Q: What does PBEsol on HSE06 geometries give for a carbon antisite on the silicon site complexed with a vanadium atom occupying a silicon lattice site in 4H-SiC (4H polytype, charge 0, spin 1/2, on the quasi-cubic site of Si and the quasi-cubic site of Si, about C1 symmetry, nucleus: Si with 4 C at 1.86 to 1.89 Å, 3.13 Å from the atom with the most spin) (remark: rough, as it's sensitive to the k-mesh; the isotropic part lacks core polarization)?
A: The Fermi-contact hyperfine coupling a for silicon-29 is -32.1 MHz and the ²⁹Si dipolar hyperfine coupling T (A∥ = a_iso + 2T) is -1.27 MHz.

Task: estimate the DD-PBE0 on HSE06 geometries result for Ga on Si's site next to Se on Si's site in diamond cubic Si (space group Fd-3m) (charge 0, spin 1/2, about C3v symmetry, nucleus: Si with 4 Si at 2.36 Å, 5.83 Å from the atom with the most spin, mean of 6 alike) (remark: probably depends on the cell's size; the isotropic part lacks core polarization).
Answer: Fermi-contact hyperfine coupling a for silicon-29 -18.9 MHz and ²⁹Si dipolar hyperfine coupling T (A∥ = a_iso + 2T) -0.48 MHz

Task: estimate the PBEsol on HSE06 geometries result for a germanium atom occupying a silicon lattice site complexed with a magnesium atom occupying a silicon lattice site (GeSi–MgSi) in β-Si₃N₄ (space group P6₃/m, hexagonal) (charge -1, spin 1/2, about Cs symmetry, nucleus: Si with 4 N at 1.72 to 1.73 Å, 1.73 Å from the atom with the most spin) (remark: the isotropic part lacks core polarization).
Answer: Fermi-contact hyperfine coupling a for silicon-29 21.0 MHz and ²⁹Si dipolar hyperfine coupling T (A∥ = a_iso + 2T) 0.45 MHz

Q: What does r²SCAN on HSE06 geometries give for an antimony atom occupying a hafnium lattice site (SbHf) in hafnon (HfSiO₄) (charge 0, spin 1/2, about D2d symmetry, nucleus: Si with 4 O at 1.62 Å, 3.01 Å from the atom with the most spin, mean of 2 alike) (remark: this charge is never the stable one; the isotropic part lacks core polarization)?
A: The Fermi-contact hyperfine coupling a for silicon-29 is 3.88 MHz and the ²⁹Si dipolar hyperfine coupling T (A∥ = a_iso + 2T) is -0.64 MHz.

Task: estimate the DD-PBE0 on HSE06 geometries result for a nickel atom occupying a silicon lattice site (NiSi) in zinc-blende SiGe (an ordered alloy, charge -1, spin 1/2, about Cs symmetry, nucleus: Si with 4 Ge at 2.39 to 2.41 Å, 3.94 Å from the atom with the most spin, mean of 2 alike) (remark: not the lowest state that a search found; not HSE06's ground state; the isotropic part lacks core polarization).
Answer: Fermi-contact hyperfine coupling a for silicon-29 -28.7 MHz and ²⁹Si dipolar hyperfine coupling T (A∥ = a_iso + 2T) -4.11 MHz

Task: estimate the DD-PBE0 on HSE06 geometries result for a nitrogen atom occupying an oxygen lattice site complexed with a nitrogen atom occupying an oxygen lattice site (NO–NO) in zircon (ZrSiO₄) (charge +1, spin 1/2, about C1 symmetry, nucleus: Si with 3 O at 1.60 to 1.61 Å and 1 N at 1.78 Å, 1.78 Å from the atom with the most spin) (remark: a lower, rearranged state exists; the isotropic part lacks core polarization).
Answer: Fermi-contact hyperfine coupling a for silicon-29 21.2 MHz and ²⁹Si dipolar hyperfine coupling T (A∥ = a_iso + 2T) -0.61 MHz

Q: What does DD-PBE0 on HSE06 geometries give for S on O's site next to S on O's site in α-quartz SiO2 (space group P3221) (charge +1, spin 1/2, about C2 symmetry, nucleus: Si with 3 O at 1.59 to 1.60 Å and 1 S at 2.15 Å, 2.15 Å from the atom with the most spin, mean of 2 alike) (remark: the isotropic part lacks core polarization)?
A: The Fermi-contact hyperfine coupling a for silicon-29 is 1.31 MHz and the ²⁹Si dipolar hyperfine coupling T (A∥ = a_iso + 2T) is -1.21 MHz.